Computed values

r2SCAN meta-GGA gives EuFe₂Si₂(101) surface in I4/mmm, tetragonal (film thickness 3.6 Å) an electronic DOS in a window of about ±0.2 eV centered on the Fermi energy of 0.794 states/eV per atom, a near-EF spin polarization of 65.22 % and a max. atomic spin moment ms of 6.361 μB. DFT-LDA gives TeTi₅(100) surface in Cmmm, orthorhombic (film thickness 6.0 Å) an electronic DOS in a window of about ±0.2 eV centered on the Fermi energy of 1.461 states/eV per atom. r2SCAN meta-GGA gives CoRhSnZn in F-43m, cubic an electronic DOS in a window of about ±0.2 eV centered on the Fermi energy of 0.422 states/eV per atom, an average vF of 6.531 10⁵ m/s, a near-EF spin polarization of 5.60 % and a max. atomic spin moment ms of 1.215 μB. r2SCAN+D3(BJ) gives AsPdRh(10-10) surface in P-62m, hexagonal (film thickness 5.6 Å) an electronic DOS in a window of about ±0.2 eV centered on the Fermi energy of 0.413 states/eV per atom. r2SCAN meta-GGA predicts that ordered Ni₂Ge₀.₅Si₀.₅(100) surface in Pmn2₁, orthorhombic (film thickness 7.5 Å) has an electronic DOS in a window of about ±0.2 eV centered on the Fermi energy of 0.640 states/eV per atom. DFT-LDA predicts that ordered Zr₂CTe₀.₅Se₀.₅(11-20) surface in P-6m2, hexagonal (film thickness 3.5 Å) has an electronic DOS in a window of about ±0.2 eV centered on the Fermi energy of 0.708 states/eV per atom. TM gives PtSi₂(001) surface in Pnnm, orthorhombic (film thickness 12.5 Å) an electronic DOS in a window of about ±0.2 eV centered on the Fermi energy of 0.514 states/eV per atom. DFT (PBEsol) predicts that the (001) surface of NbGa in I41/amd (9.8 Å film) has an electronic DOS in a window of about ±0.2 eV centered on the Fermi energy of 0.421 states/eV per atom. optPBE-vdW gives a thin (001)-oriented layer of CoPt (~7 Å thick) an electronic DOS in a window of about ±0.2 eV centered on the Fermi energy of 1.218 states/eV per atom, a near-EF spin polarization of -56.26 % and a max. atomic spin moment ms of 1.834 μB. HSE06 hybrid DFT predicts that AlCu₂Sc₄Zn in R-3m, rhombohedral has an electronic DOS in a window of about ±0.2 eV centered on the Fermi energy of 0.511 states/eV per atom. MS-PBEl gives CNNb₂(11-20) surface in P6₃/mmc, hexagonal (film thickness 7.8 Å) an electronic DOS in a window of about ±0.2 eV centered on the Fermi energy of 0.522 states/eV per atom. DFT (PBEsol) gives a thin (110)-oriented layer of CoFeZn (≈10 Å thick, Co → Ni substitution at the outermost Co sites) an electronic DOS in a window of about ±0.2 eV centered on the Fermi energy of 0.730 states/eV per atom, a near-EF spin polarization of -42.59 % and a max. atomic spin moment ms of 2.710 μB. HSEsol+SOC gives a thin (100)-oriented layer of Au₅Ni (~13 Å thick ({100} of the parent tetragonal lattice), outermost Au replaced by Zn) an electronic DOS in a window of about ±0.2 eV centered on the Fermi energy of 0.307 states/eV per atom. AM05 gives the (110) surface of ScAgCuIn in F-43m (6.9 Å film) an electronic DOS in a window of about ±0.2 eV centered on the Fermi energy of 0.687 states/eV per atom. r2SCAN meta-GGA gives AgCuSr(11-20) surface in P-6m2, hexagonal (film thickness 6.7 Å) (remark: doubtful) an electronic DOS in a window of about ±0.2 eV centered on the Fermi energy of 0.348 states/eV per atom. optPBE-vdW predicts that the (11-20) surface of TbGa2 in P6/mmm (4.2 Å film) (remark: doubtful) has an electronic DOS in a window of about ±0.2 eV centered on the Fermi energy of 2.448 states/eV per atom.